Simulation summary

Q: What does r2SCAN give for trigonal Hf3CP2 (#164)?
A: The heat of formation is -1.2 eV per atom.

Task: estimate the r2SCAN+rVV10 result for cubic PuCaCs2I6 (#225).
Answer: magnetization M 0.6 Bohr magnetons per atom

Task: estimate the r2SCAN result for rhombohedral Y2LaCa (#166).
Answer: spontaneous magnetization 0.035 T and spin polarisation P(EF) -24 %

Q: What does r2SCAN give for cubic Cu2Nb3N (#213)?
A: The Bader partial charge averaged over Nb sites is 1.01 e, the Bader partial charge averaged over Cu sites is -0.63 e and the Bader partial charge averaged over N sites is -1.76 e.

Task: estimate the r2SCAN result for rhombohedral K3BN2 (#167).
Answer: magnitude of CQ(B) 3.36 MHz, highest B NQR frequency 1.68 MHz, nitrogen electric field gradient (Vzz) -1.25 ×10²¹ V/m², asymmetry parameter of the electric field gradient at N 0.00, magnitude of CQ(N) 0.616 MHz and highest N NQR frequency 0.462 MHz

Task: estimate the r2SCAN result for orthorhombic Ga3Rh (#63).
Answer: density of states at the Fermi energy 0.30 per eV per atom

Task: estimate the r2SCAN+rVV10 result for YAgSe2 (P3m1).
Answer: rigidity modulus 11.2 GPa, modulus of elasticity 31.5 GPa, Poisson ratio 0.41, crystal density 5.67 g cm⁻³, bulk modulus 60.2 GPa and AU 6.5
When YAgSe2 (orthorhombic, AgErSe2 type, P212121) is measured, the density is 5.79 g/cm³ (X-ray density).

Q: What does r2SCAN give for Zr3PSe3 (P21/m)?
A: The ε2 at 3 eV excluding the intraband (Drude) term is 6.8 and the ε2 at 5 eV excluding the intraband (Drude) term is 9.5.

Task: estimate the r2SCAN+rVV10 result for monoclinic TiRb2TeSeS (#12).
Answer: calculated minimum direct band gap with spin-orbit coupling 1.04 eV

Task: estimate the r2SCAN+rVV10 result for monoclinic C3H9HgI3S (#14).
Answer: number of electrons in occupied 5p states per I atom 5.5 and iodine 5p band centre (filled states only, valence band top at zero) -0.84 eV

Task: estimate the r2SCAN result for MnFe (P4/nmm).
Answer: density of states at the Fermi energy 0.58 per eV per atom

Q: What does r2SCAN+U give for trigonal Ta2Co4O9 (#165)?
A: The second-order elastic constant C11 is 285 GPa, the second-order elastic constant C12 is 150 GPa, the second-order elastic constant C13 is 119 GPa, the second-order elastic constant C33 is 272 GPa, the second-order elastic constant C44 is 46.3 GPa and the second-order elastic constant C14 is 9.4 GPa.

Task: estimate the r2SCAN shifted to the HSE06 gap result for BiHfTaO6 (P-31c).
Answer: direct absorption edge (α = 1 μm⁻¹) 4.19 eV, calculated E_onset − Eg 0.65 eV, direct absorption edge (α = 10 μm⁻¹) 4.72 eV, optical absorption coefficient for vertical transitions at a wavelength of 589 nm 0.00 per μm and ideal solar conversion efficiency of a 0.5 micron thick PV cell without phonon-assisted absorption 0.0 %

Q: What does r2SCAN give for hexagonal Ir3Sr5O12 (#189) (remark: metallic, and in good metals electrons carry most of the heat)?
A: The ratio of bulk modulus to shear modulus is 2.00, the longitudinal wave speed cL is 5.34 km/s, the shear sound velocity is 2.92 km/s, the mean sound speed is 3.26 km/s, the θD is 404 K and the lower limit of lattice thermal conductivity is 1.1 W/m·K.

Task: estimate the r2SCAN result for cubic OsAmRa2O6 (#225).
Answer: Fermi-level density of states g(EF) in the presence of SOC 0.10 per eV per atom

Task: estimate the r2SCAN result for tetragonal ordered NiGa0.5Al1.5 (#115).
Answer: minimum Ni–Al interatomic distance 2.44 Å and minimum Ni–Ga interatomic distance 2.44 Å

Task: estimate the r2SCAN result for Mg4In5Sn (P4/mmm).
Answer: ρλ figure of merit along the worst transport axis 11.7 ×10⁻¹⁶ Ω m²

Task: estimate the r2SCAN result for monoclinic AlAg11Ca (#12).
Answer: Bader partial charge averaged over Ca sites 1.47 e, Bader partial charge averaged over Ag sites -0.24 e and Bader partial charge averaged over Al sites 1.20 e

Task: estimate the r2SCAN+rVV10 shifted to the HSE06 gap result for monoclinic HoSmLi2Te4 (#10).
Answer: refractive index along a* (λ = 589 nm) 3.04, index of refraction along b at a wavelength of 589 nm 3.31 and refractive index along the c axis at 589 nm 3.31

Task: estimate the r2SCAN result for V7Sn (I4/mmm).
Answer: volume-specific absorption cross-section σ_abs/V of a small sphere in H₂O (400–700 nm) 10 μm²/μm³ and volume-specific absorption cross-section σ_abs/V of a small sphere in H₂O (700–1350 nm) 3.9 μm²/μm³

Q: What does r2SCAN give for TiFePd2 (P4/mmm)?
A: The Re εr at 633 nm wavelength is 5.7 and the ε″(633 nm) is 34.

Q: What does r2SCAN give for orthorhombic BiAlMg6 (#38)?
A: The plasma energy is 5.51 eV, the root mean square (RMS) electron velocity on the Fermi surface is 8.53 ×10⁵ m/s, the ρ0λ product is 14.6 ×10⁻¹⁶ Ω m², the minimum plasma energy ħω_p is 5.21 eV, the maximum plasma frequency is 5.70 eV and the resistivity × MFP along the best axis is 13.8 ×10⁻¹⁶ Ω m².

Q: What does r2SCAN give for Pd4Sn (Fdd2)?
A: The unscreened Drude plasma frequency ħω_p is 4.67 eV, the smallest principal value of unscreened ħω_p is 4.58 eV, the plasmonic FOM (−Re ε/Im ε) at 633 nm is 0.35, the solar absorptivity of the opaque material is 37 %, the T_lum (film thickness 10 nm) is 27 % and the width of the hyperbolic frequency range is 0.00 eV.

Task: estimate the r2SCAN+rVV10 result for monoclinic BiSnSr2P (#11).
Answer: number of electrons in occupied 5s states per Sn atom 1.6, tin 5s band centre (filled states only, valence band top at zero) -7.10 eV, number of electrons in occupied 5p states per Sn atom 2.8, number of electrons in occupied 6s states per Bi atom 1.8, bismuth 6s band centre (filled states only, valence band top at zero) -10.62 eV and number of electrons in occupied 6p states per Bi atom 3.9

Task: estimate the r2SCAN result for orthorhombic AlRu2YC (#63).
Answer: volume 16 Å³/atom

Q: What does r2SCAN give for orthorhombic ScAuSrSe3 (#63)?
A: The a-axis hole effective mass is 0.32 mₑ, the m*h,∥c is 1.0 mₑ and the hole mass along the b-axis is 4.2 mₑ.

Q: What does r2SCAN+U+rVV10 shifted to the HSE06 gap give for TlFeBr5 (P-1)?
A: The calculated E_onset − Eg is 0.09 eV, the direct absorption edge (α = 10 μm⁻¹) is 2.69 eV, the optical absorption coefficient for vertical transitions at a wavelength of 589 nm is 0.00 per μm and the ideal solar conversion efficiency of a 0.5 micron thick PV cell without phonon-assisted absorption is 15.7 %.

Q: What does r2SCAN+rVV10 give for orthorhombic KGe3AsP2 (#26)?
A: The energy above the convex hull is 14 meV per atom, the atomization energy per atom is 3.57 eV per atom and the crystal density is 3.66 g cm⁻³.

Q: What does r2SCAN give for orthorhombic Zr5Hf (#65)?
A: The volume is 23 Å³/atom.

Q: What does r2SCAN+U give for trigonal Fe2CuSr3O9 (#164)?
A: The minimum Fe–O interatomic distance is 1.88 Å, the minimum Cu–O interatomic distance is 1.94 Å and the minimum Sr–O interatomic distance is 2.70 Å.

Task: estimate the r2SCAN result for orthorhombic Sn3LaBa (#63).
Answer: plasma energy 2.25 eV, root mean square (RMS) electron velocity on the Fermi surface 3.77 ×10⁵ m/s, ρ0λ product 40.5 ×10⁻¹⁶ Ω m², minimum plasma energy ħω_p 1.48 eV, maximum plasma frequency 3.03 eV and resistivity × MFP along the best axis 22.9 ×10⁻¹⁶ Ω m²

Q: What does r2SCAN give for tetragonal GaCuV2 (#123)?
A: The CIELAB lightness L* is 78, the CIELAB a* is -1, the CIE b* is -2 and the chroma (C*ab) is 2.